Calculated properties

Calculations on a C vacancy near the interface of SiO2 on the polar faces of 4H-SiC (1.3 Å into the 4H-SiC from interface 1, the Si face, (0001), of 4H-SiC against SiO2, at a site bonded to 4 Si, Fermi level at the VBM of 4H-SiC, against graphite) with r²SCAN (remark: one site in one model; includes a wider rearrangement of the stack; not checked against measurements) yield a formation energy (charge 0) of 4.61 eV. With r2SCAN+rVV10//rev-vdW-DF2, we obtain for CH<sub>2</sub>CNCH<sub>2</sub>* on Si-terminated IrSi(011) (setting with b < a < c) (remark: the same calculation in rev-vdW-DF2 missed its lab check) a formation energy (against CH4(g), NH3(g) and H2(g)) of 3.93 eV. With RPBE//rev-vdW-DF2, we obtain for Ta(CH<sub>3</sub>CH(CH<sub>2</sub>)CH<sub>3</sub>)I4 on the Al termination of Al<sub>3</sub>Ta(110) (remark: the same calculation in rev-vdW-DF2 missed its lab check; some starts fell apart, so it may be short-lived) a formation energy (against Ta(s), CH4(g), HI(g) and H2(g)) of 0.45 eV. Calculations on Mo(N(CH3)2)3N adsorbed on Mo/N-terminated β-Mo2N(001) with r2SCAN+rVV10//rev-vdW-DF2 (remark: the same calculation in rev-vdW-DF2 missed its lab check) yield a formation energy (against Mo(s), CH4(g), NH3(g) and H2(g)) of 2.94 eV. Calculations on OH adsorbed on the O-precovered (10.7 nm⁻²), Al/Ni-terminated NiAl(110) surface (supercell area of 0.94 nm²) with RPBE//rev-vdW-DF2 (remark: the same calculation in rev-vdW-DF2 missed its lab check on clean surfaces; the surface itself rearranges; an adsorbed state may be short-lived) yield a formation energy (against H2O(g) and H2(g)) of -0.65 eV and a change in adsorption energy from the clean surface (positive if weaker) of -0.39 eV. Calculations on SiCl<sub>2</sub>CH<sub>3</sub>* on Si-terminated CoSi<sub>2</sub>(111) with RPBE//rev-vdW-DF2 (remark: the same calculation in rev-vdW-DF2 missed its lab check) yield a formation energy (against CH4(g), SiH4(g), HCl(g) and H2(g)) of -1.30 eV. Calculations on Si-terminated HfSi(210) (lattice constants b < c < a) with adsorbed SiHI<sub>2</sub> with r2SCAN+rVV10//rev-vdW-DF2 (remark: the same calculation in rev-vdW-DF2 missed its lab check; an adsorbate has partly split) yield a formation energy (against HI(g), SiH4(g) and H2(g)) of -3.59 eV. Calculations on Rh(C<sub>2</sub>H<sub>4</sub>)<sub>2</sub> adsorbed on the Rh (211) facet with RPBE//rev-vdW-DF2 (remark: the same calculation in rev-vdW-DF2 missed its lab check; a pose with a barely broken bond is lower; some starts fell apart, so it may be short-lived) yield a formation energy (against Rh(s), CH4(g) and H2(g)) of 3.82 eV.